{"compound": "the aqueous cleavage of the Si-O bond of Si(OH)3-OCH3 (a cluster model of deposited SiO2) by HF2⁻", "system": "3 further explicit waters, etchant at 1 mol/L, associative path", "method": "B3LYP-D4/C-PCM", "remark": "this method missed its lab check", "Gibbs free energy increase at 25 °C between the two points that define the ωB97M-V barrier [kJ mol⁻¹]": 60.2}
{"compound": "B-doped layered hexagonal AlN (4.17% of cation sites, layers held flat)", "system": "stress-free, Al46B2N48 SQS supercell, one configuration", "method": "r2SCAN+rVV10", "mean atomic charge of Al from Bader analysis [e]": 2.53, "mean atomic charge of B from Bader analysis [e]": 2.23, "mean atomic charge of N from Bader analysis [e]": -2.52}
{"compound": "amorphous In-Ga-Zn oxide (In:Ga:Zn = 5:1:6)", "system": "O atom (bonded to 2 In, 1 Ga and 1 Zn at 1.87 to 2.30 Å), defect-free, quenched sample 4", "method": "r²SCAN", "remark": "such values missed their lab check; a learned potential made the glass", "¹⁷O quadrupolar coupling constant C_Q [MHz]": -2.66, "asymmetry parameter η of the electric field gradient tensor": 0.79}
{"compound": "*SiHCl2 → *SiHCl + *Cl over Rh(111)", "method": "rev-vdW-DF2", "remark": "this method missed its lab check", "energy barrier for the surface reaction from the adsorbed initial state [eV]": 0.05}
{"compound": "gaseous IrCl(CO)3", "system": "name: tricarbonylchloroiridium", "method": "ωB97M-V without VV10//ωB97X-D3(BJ)", "remark": "not checked against measurements", "isotropic static electronic polarizability [Å³]": 14.4}
{"compound": "thermal ALD, film: RuAl, starting surface: RuAl(100), Al-terminated, pulse sequence: RuO4, AlH(CH3)2", "system": "doses: 10 Pa for 2 s then 100 Pa for 10 s, with 5 s purges", "method": "a mean-field microkinetic model on optB88-vdW//rev-vdW-DF2 (worse than guessing on published processes)", "remark": "this model missed its lab check; saturation is unsure, as dense layers rebuild the surface; no growth of RuAl, with solid Al2O3 favoured; that may be false, as this functional puts deposition too far uphill; the co-reactant alone keeps depositing its own metal; not yet steady", "net Al deposition per ALD cycle at 300 °C [atoms/nm²]": -0.0060, "net Ru deposition per ALD cycle at 300 °C [atoms/nm²]": 0.00}
{"compound": "amorphous InGaZnO_x (In/Ga/Zn molar ratio 3/1/2)", "system": "In atom (bonded to 5 O; to 6 O without the defect; 2.37 Å from the defect) at an O vacancy (charge 0; the missing O was bonded to 3 In and 1 Zn; nearest metals Zn at 1.5 Å, In at 2.0 Å, In at 2.4 Å, In at 2.7 Å and In at 3.4 Å)", "method": "r²SCAN", "remark": "not checked against measurements; a learned potential made the glass; includes a lasting rearrangement of the glass; with the core hole its sign may differ", "In 1s binding energy shift in the initial-state approximation, relative to the In mean in the pristine film [eV]": 0.30, "initial-state chemical shift of the In 1s XPS binding energy from the same atom's defect-free value [eV]": 0.56}
{"compound": "CH3N(C)CHC* fragmentation step giving CH3NC* + CHC* on an Ni(111) slab", "method": "optB88-vdW//rev-vdW-DF2", "remark": "the same calculation in rev-vdW-DF2 missed its lab check", "energy barrier for the surface reaction from the adsorbed initial state [eV]": 1.12}
{"compound": "gas-phase NbF5···Al(CH3)2Cl adduct formed prior to ligand exchange to NbClF4 and Al(CH3)2F", "system": "S = 0", "method": "PW6B95-D3(BJ)//ωB97X-D3(BJ)", "remark": "not checked against measurements", "H_rel (298 K, separated reactants as zero) [kJ mol⁻¹]": -90.6}
{"compound": "gaseous Mo(CO)4(NMe3)⁻", "system": "anion of: tetracarbonyl(trimethylamine)molybdenum", "method": "ωB97M-V//ωB97X-D3(BJ)", "2S+1 (ground state)": 2}
{"compound": "amorphous In-Ga-Zn oxide (In:Ga:Zn = 3:1:1)", "system": "In atom (bonded to 5 O; 3.61 Å from the defect) at an O vacancy holding one H (charge +1; as H on metal; the missing O was bonded to 1 In and 3 Zn; nearest metals Zn at 2.0 Å, Zn at 2.1 Å, Zn at 2.4 Å, In at 2.5 Å and In at 3.0 Å)", "method": "r²SCAN", "remark": "such values missed their lab check, which had only other elements; a learned potential made the glass", "¹¹⁵In C_Q [MHz]": 237, "asymmetry parameter η of the electric field gradient tensor": 0.85}
{"compound": "cobalt at the [1-10] tilt Σ11 (332) symmetric coincidence-site-lattice grain boundary in FCC Cu", "system": "solute at the most compressed Cu site of the GB, 1 atom per 1.20 nm²", "method": "r²SCAN", "remark": "this method missed its lab check", "segregation energy relative to a substitutional site in bulk Cu (negative = favorable segregation) [eV]": 0.00}
{"compound": "O at the Σ5 (310)[001] symmetric tilt grain boundary in bcc Mo", "system": "solute in interstitial positions, 1.27 per nm² of boundary area", "method": "r2SCAN + Landauer transport", "remark": "this method missed its lab check on pure metals' clean boundaries; may not be converged", "segregation-induced change in GB specific resistance [fΩ m²]": 0.114, "resistance-area product [fΩ m²]": 0.780, "mean electron reflection probability [%]": 48.9, "Landauer conductance per unit area [×10¹⁵ S/m²]": 0.6269}
{"compound": "NiAl (nickel monoaluminide)", "space_group": "Pm-3m", "system": "freestanding 1.82-nm-thick (110)-oriented thin film, slab of 9 atomic layers, ordered N adlayer (8.6 atoms/nm²) on the top surface, 300 K, transport along [001]", "method": "RPBE on rescaled r2SCAN geometries", "remark": "not checked against measurements", "ballistic conductance divided by width (G_b/W) [G₀/nm]": 18.1, "ballistic conductance per unit cross-sectional area [×10¹⁵ S/m²]": 0.756, "conductance per unit cross section relative to bulk in the ballistic limit": 0.783, "conductivity normalised by its bulk value at the same constant τ": 0.580, "ballistic conductance normalised by that of the bare film for the same transport direction": 0.779}
{"compound": "Ba,Nb-codoped polar orthorhombic HfO2 (Pca2₁) with 3.12% Ba and 6.25% Nb on the cation sites", "system": "cell and ions relaxed to zero stress, single Hf29Nb2BaO64 SQS cell, single-domain state, 1 along the long axis, 3 along P measured from the fluorite phase", "method": "DFT-LDA", "remark": "not checked against measurements", "piezoelectric charge constant d33 [pm/V]": -3.0, "piezoelectric charge constant d31 [pm/V]": -2.2, "piezoelectric charge constant d32 [pm/V]": -1.8, "piezoelectric charge constant d15 [pm/V]": -1.5, "piezoelectric charge constant d24 [pm/V]": 9.0, "substrate-clamped piezoelectric response d33,f along c [pm/V]": -4.36}
{"compound": "elementary step C5H6* → C5H5* + H* on the Al/Ir-terminated (110) surface of IrAl", "method": "r2SCAN+rVV10//rev-vdW-DF2", "remark": "not checked against measurements", "surface reaction energy ΔE, each adsorbate in its own cell [eV]": 0.25}
{"compound": "HfZrO4 (HZO)", "space_group": "Pc", "system": "oxygen-site vacancy complexed with a substitutional fluorine impurity at the oxygen site (V_{O}–F_{O}), polar orthorhombic phase, Hf and Zr in alternate (001) planes, charge 0, spin 1/2, on the O site with 2 Hf and 1 Zr at a mean 2.11 Å and the O site with 2 Hf and 2 Zr at a mean 2.19 Å, about C1 symmetry, nucleus: Hf with 6 O at 2.07 to 2.38 Å, 3.27 Å from the atom with the most spin", "method": "HSE", "remark": "hardly checked against measurements for such a metal; the orbital term is left out, and may be large; the isotropic part lacks core polarization", "¹⁷⁷Hf principal hyperfine coupling constant (smallest in magnitude) [MHz]": 1.80, "¹⁷⁷Hf HFC principal value A_ii (second largest in magnitude) [MHz]": -7.60, "¹⁷⁷Hf A-tensor eigenvalue of largest magnitude [MHz]": -9.67}
{"compound": "B–O cleavage of [B(OH)3-OSiH3]⁻(aq) by HF2⁻(aq) (borosilicate glass cluster model)", "system": "dissociative mechanism, 3 additional explicit waters, etchant concentration 1 mol/L", "method": "PBE0-D3(BJ)/SMD//B3LYP-D4", "remark": "this method missed its lab check; continuum solvation is poor at so high a charge", "overall free-energy barrier ΔG‡ (25 °C, largest climb from the reactants or any earlier minimum) [kJ mol⁻¹]": 41.2, "log10 of the reaction rate per bond in 1/s from the Eyring equation at 25 °C with 1 M etchant": 5.6}
{"compound": "gaseous Zr(OiPr)", "system": "name: isopropoxozirconium", "method": "binary-encounter-Bethe (BEB) theory on Hartree-Fock orbitals with an ωB97M-V threshold", "remark": "not checked against measurements; Hartree-Fock's electronic state may differ from DFT's", "Maxwellian electron-impact ionization rate coefficient at T_e = 2 eV [m³/s]": 3e-15, "Maxwellian electron-impact ionization rate coefficient at T_e = 3 eV [m³/s]": 1.2e-14, "Maxwellian electron-impact ionization rate coefficient at T_e = 5 eV [m³/s]": 4.2e-14, "Maxwellian electron-impact ionization rate coefficient at T_e = 10 eV [m³/s]": 1.4e-13}
{"compound": "interstitial H inside the layer in free-standing monolayer 1T-ZrS2", "method": "dielectric-dependent range-separated hybrid r2SCAN", "remark": "a shallow level, mostly set by the cell's size; depends on the cell's size; the same atoms are lower as another defect; one charge is never the lowest in HSE06 (negative U); such values missed their lab check", "E(0/1+) - E_VBM [eV]": 2.19, "donor ionization energy (0/1+) [eV]": 0.67, "absolute (+1/0) transition level (vacuum level = 0) [eV]": -5.32}
{"compound": "4H-silicon carbide", "system": "oxygen in an interstitial position complexed with a silicon-site vacancy (O_{i}–V_{Si}), 4H polytype, charge +1, spin 1/2, on the hexagonal site of Si, about Cs symmetry, nucleus: C with 3 Si at 1.84 Å, with the most spin", "method": "DD-PBE0 on HSE06 geometries", "remark": "a lower, rearranged state exists", "isotropic HFCC for ¹³C [MHz]": 86.5, "¹³C anisotropic hyperfine parameter b (A∥ = a + 2b) [MHz]": 61.5, "net unpaired spin inside the atomic Voronoi polyhedron [electrons]": 0.687}
{"compound": "hole-induced peroxide defect (self-trapped holes, net charge +2) in amorphous InGaZnO4 generated by melt quenching at 3 K/ps", "system": "in the few-Å vicinity of a VBM O atom, initially threefold coordinated (Zn 1.86 Å, In 2.03 Å, In 2.10 Å)", "method": "DD-PBE0", "remark": "a learned potential made the glass; not checked against measurements, and a related check on crystals missed; a single hole may be bound too weakly; one site in one model", "effective electron–electron correlation energy U [eV]": -1.35}
{"compound": "amorphous InGaZnO_x (In/Ga/Zn molar ratio 1/2/1)", "system": "Ga atom (bonded to 4 O at 1.84 to 2.00 Å), no defects, quench #2", "method": "r²SCAN", "remark": "such values missed their lab check; a learned potential made the glass", "⁷¹Ga quadrupolar coupling constant C_Q [MHz]": 25.3, "asymmetry parameter η of the electric field gradient tensor": 0.24}
{"compound": "clean ruthenium (0001) surface", "system": "(2,4-dimethylpentadienyl)(ethylcyclopentadienyl)ruthenium adsorbed on a full inhibitor layer of butanethiol (bound by BuSH → C4H9S* + ½ H2; 5.7 per nm²), less one molecule per cell,, 1.57 nm² supercell, gas pressure 10 Pa", "method": "transition-state theory on optB88-vdW//r2SCAN+rVV10", "remark": "not checked against measurements; with estimated vibrations", "log10 of the equilibrium site occupancy (fraction of sites) by the intact molecule at 250 °C, neglecting reactions": -7.9}
{"compound": "AuAl2 (purple plague)", "space_group": "Fm-3m", "system": "V_Au–C complex", "method": "r2SCAN+rVV10 on rescaled r2SCAN geometries", "remark": "not checked against measurements", "log10 of the vacancy concentration per host atom required to trap 50% of the C at 100 °C": -38.9, "log10 of the vacancy concentration per host atom required to trap 50% of the C at 400 °C": -22.3, "log10 of the vacancy concentration per host atom required to trap 50% of the C at 800 °C": -14.7}
{"compound": "CoAl(110) surface reaction H2O(ad) + O(ad) → 2 OH(ad) (Al/Co termination)", "method": "RPBE//rev-vdW-DF2", "remark": "a lower minimum lies just before the saddle", "activation barrier with respect to the separately adsorbed reactants [eV]": 0.04}
{"compound": "an isolated pair of neutral Zn and Rh atoms", "system": "lowest electronic state found", "method": "scalar-relativistic r2SCAN", "excitation energy from the lowest to the next electron configuration found at 0.35 Å [eV]": 0.06, "excitation energy from the lowest to the next electron configuration found at 0.45 Å [eV]": 0.07, "excitation energy from the lowest to the next electron configuration found at 1.5 Å [eV]": 0.90, "excitation energy from the lowest to the next electron configuration found at 1.6 Å [eV]": 0.36, "excitation energy from the lowest to the next electron configuration found at 1.8 Å [eV]": 0.20, "excitation energy from the lowest to the next electron configuration found at 2 Å [eV]": 0.37}
{"compound": "rutile tin dioxide", "space_group": "P42/mnm", "system": "substitutional vanadium impurity at the tin site, charge state +1", "method": "GGA-PBEsol", "radial distance R of the 4 nearest O atoms from V [angstrom]": 1.90, "harmonic vanadium–oxygen stretch constant for the 4 closest oxygen atoms [eV/Å²]": 2.9, "5th to 6th shortest V–O interatomic distance [angstrom]": 1.95, "V–O stretching force constant for the 5th to 6th nearest O atoms [eV/Å²]": 0.6}
{"compound": "dissociation of adsorbed MoF2 into MoF* and F* on Si-terminated Mo3Si(110)", "method": "r2SCAN+rVV10//rev-vdW-DF2", "remark": "the same calculation in rev-vdW-DF2 missed its lab check", "energy barrier for the surface reaction from the adsorbed initial state [eV]": 0.09}
{"compound": "interface between two C11b MoSi2(110) slabs with an interlayer of 2.8 N atoms per nm²", "system": "stacking from bottom to top, close-packed rows parallel", "method": "PBEsol + Landauer transport", "remark": "the same calculation in r2SCAN missed its lab check on sharp joins of pure metals; an idealized interface; sensitive to the cell, as the crystal has few channels", "resistance-area product [fΩ m²]": 2.58, "mean electron reflection probability [%]": 23.8, "Landauer conductance per unit area [×10¹⁵ S/m²]": 0.09230}
{"compound": "atomic O on Co(0001)", "method": "r2SCAN+rVV10//rev-vdW-DF2", "remark": "the same calculation in rev-vdW-DF2 missed its lab check", "reaction energy of formation from gaseous H2O and gaseous H2 [eV]": -0.35}
{"compound": "amorphous In-Ga-Zn oxide (In:Ga:Zn = 2:1:1)", "system": "Zn atom (bonded to 4 O at 1.89 to 2.07 Å) (the higher in coupling of 2 such), defect-free, quenched sample 7", "method": "r2SCAN with semicore states", "remark": "such values missed their lab check; a learned potential made the glass", "C_Q (e²qQ/h) of ⁶⁷Zn [MHz]": 27.8}